Simulation summary

We ran TPSS on Pb4CdS3Se2 in I4mm and found that its effective mass of electrons is 0.20 m₀. When LaScTiRuO6 in R3 is calculated with DFT (r2SCAN), the calculated density is 5.792 g/cm^3, the ⟨dNN⟩ is 2.014 angstrom, the a is 5.328 angstrom, the unit-cell parameter c is 15.00 angstrom, the Ti–neighbour distance averaged over the 6 closest atoms is 2.012 angstrom and the Ru–neighbour distance averaged over the 6 closest atoms is 2.138 angstrom.